DFT results

r²SCAN gives tetragonal LaSbO$_{4}$ (I4$_{1}$/a, No. 88) an electron band mass of 0.48 m_0.